DFT results

Within DD-PBE0 on HSE06 geometries, Co on Hf's site in HfZrO4 (Pc) (polar orthorhombic phase, Hf and Zr in alternate (001) planes, charge 0, spin 5/2, about C1 symmetry) (remark: a lower, rearranged state exists) is found to have a net spin magnetization summed over all Co sites of 3.18 electrons, a net spin magnetization summed over all Hf sites of 0.00 electrons, a net spin magnetization summed over all O sites of 1.82 electrons and a net spin magnetization summed over all Zr sites of 0.00 electrons.